Simulation summary

compound; symmetry; functional; remark; result
CuCNTe; P6₃mc, hexagonal; PBEsol; -; "average high-frequency dielectric constant 5.434; long-wavelength index of refraction (isotropic average) 2.331"
Nb₃Ta₂Mo₄; P3̄m1, trigonal; rev-vdW-DF2; doubtful; N(E) within ~0.2 eV of EF 0.667 states/eV per atom